PBE predicts that CaCd2ZnO4 (space group Pm, No. 6) has a volume per atom of 15.9 Å³ per atom.

PBE gives ilmenite-type lithium metaniobate (space group R-3, No. 148) a harmonic average of the effective mass of holes over crystal directions of 1.824 m0.

PET-OMat-S (machine-learned potential) predicts that InGaZnO4 (space group R3m) (+2.4% biaxial strain in the (0001) plane) has a volume per atom of 12.5 Å³ per atom.

RPBE gives CdZnSc4O8 (space group F-43m) (on the lattice of CdZnIn4O8) a calculated E_g of 2.57 eV.

In experiments on unstrained GaN (wurtzite, P63mc), the electronic permittivity is 5.4 and the refractive index is 2.3 (infrared). PBE predicts that wurtzite gallium mononitride (space group P63mc, No. 186) (uniaxially strained by +2% along [1-100]) has a lowest ω_opt(Γ) (< 0 if imaginary) of 137.0 1/cm, an average high-frequency dielectric constant of 6.085 and a n_avg (long-wavelength limit, mean over directions) of 2.467.

r2SCAN gives BaSr2Hf3O9 (space group P-3m1) an enthalpy of formation of -3.73 eV/atom.

PBEsol gives ordered Si0.5Ge0.5 (space group P63mc, No. 186) (under biaxial strain of -3% in the (0001) plane) a strain component in the direction normal to (0001) of 1.219 %.

r2SCAN+rVV10 predicts that In4B2P3Sb3 (space group P3m1, No. 156) has a calculated E_g of 0.00 eV.

PBEsol predicts that Al7N2P3As2 (space group Imm2, No. 44) (uniaxial strain ∥ [001]: +3%, transverse dimensions constant) has a nearest-neighbor distance averaged over all atoms of 2.231 Å, a min. N–1NN distance of 2.042 Å and a first-shell N bond distance (max.) of 2.055 Å.

PBE predicts that Hf4ZrC4O (space group R3m) has a density of 11.49 g/cm³, a nearest-neighbor distance averaged over all atoms of 2.283 Å, a cell parameter a of 3.292 Å, a lattice constant c of 40.15 Å and an avg. NN distance at the O site (6 neighbors) of 2.389 Å.

PBEsol predicts that Hf3GeO8 (space group Pmm2, No. 25) has a cell parameter a of 3.486 Å, a b-axis length of 7.027 Å, a lattice constant c of 5.247 Å, a density of 9.511 g/cm³ and a nearest-neighbor distance averaged over all atoms of 1.949 Å.

PBE+U gives Sr2Mn2Zn5F18 (space group P-1, No. 2) a net spin moment of 0.37 μB per atom.

PBEsol gives Ge4ScBi3Te10 (space group Pm, No. 6) (+1.5% equibiaxial strain in (001), other strain components zero) an average in-plane stress (σ_xx + σ_yy)/2 (tensile > 0) of 1.559 GPa.

PBE predicts that Ca3PBi (space group P-6m2, No. 187) has an enthalpy of formation of -0.79 eV/atom.

GFN1-xTB (tight binding) gives ordered Zr0.25Ti0.75O2 (space group P-4m2, No. 115) (under biaxial strain of -3.6% in the (110) plane) a volume per atom of 10.5 Å³ per atom.

r2SCAN+rVV10 gives ordered Sc0.8Al0.2N (space group Immm, No. 71) a volume per atom of 10.8 Å³ per atom.

PBEsol predicts that RhPtCo3Al10 (space group Pm) has an enthalpy of formation of -0.51 eV/atom.

revPBE gives SrHfP2 (space group R-3m, No. 166) (pressurized to 1.5 GPa) a calculated E_g of 0.00 eV.

LDA+U gives K2SrC2O6 (space group R-3m, No. 166) (using the K2CaC2O6 cell parameters) a harmonic average of the effective mass of holes over crystal directions of 2.227 m0.

GW (G0W0@PBE) predicts that SnSi2C3 (space group P3m1, No. 156) has a calculated minimum vertical band gap of 3.265 eV.

PBEsol predicts that MnFePt3Ni3 (space group P-4m2) has a mean density of states in a window of roughly ±0.2 eV centred on E_F of 0.796 states/eV per atom, a spin polarization P close to the Fermi level of -19.52 % and a maximum atom-resolved spin moment of 3.406 Bohr magnetons.

PBEsol predicts that MgCd2HgTe4 (space group Cm, No. 8) (uniaxially strained by +2.4% along [001]) has a first-shell Te bond distance (max.) of 2.834 Å and an average transverse strain of -0.795 %.

SevenNet-0 (machine-learned potential) predicts that cubic barium zirconium oxide (R3m symmetry prior to optimization) has a relative total energy (Pm-3m phase taken as zero) of 0.00 meV per atom.

PBE gives BaFeCoAs2 (space group I-4m2) (+2% biaxial strain in the (001) plane) a strain component in the direction normal to (001) of -2.091 %.

PBE+D3(BJ) gives WMoS3Se (space group P3m1, No. 156) (uniaxially strained by -3.6% along [0001]) an average transverse strain of 0.206 %.

PBEsol gives TiWN2 (space group R-3m, No. 166) (pressurized to 8 GPa) a volume per atom of 9.4 Å³ per atom.

r2SCAN predicts that NaCl-type tin monoarsenide has a mean density of states in a window of roughly ±0.2 eV centred on E_F of 0.321 states/eV per atom and an average band velocity magnitude at E_F of 14.62 10⁵ m/s.

PBEsol gives lutetium orthoniobate (space group P-4m2, No. 115) a lowest ω_opt(Γ) (< 0 if imaginary) of -173.7 1/cm.

As measured, unstrained MgSiO3 (enstatite, Pbca) has a band gap of 8.8 eV (300 K, normal-incidence specular reflectance). RPBE predicts that magnesium metasilicate (space group C2/m, No. 12) (under biaxial strain of -1.5% in the (100) plane) has a calculated minimum vertical band gap of 5.354 eV.

LDA (VWN) gives a two-dimensional crystal of GeSSe (using the SnSSe cell parameters) an electron effective mass m* of 0.31 m0.

PBEsol gives Li2SbNbO6 (space group R-3) (+1.5% uniaxial strain along [0001]) a volume per atom of 10.6 Å³ per atom.

vdW-DF gives MoN (space group P63mc) a mean density of states in a window of roughly ±0.2 eV centred on E_F of 0.796 states/eV per atom and an average band velocity magnitude at E_F of 3.405 10⁵ m/s.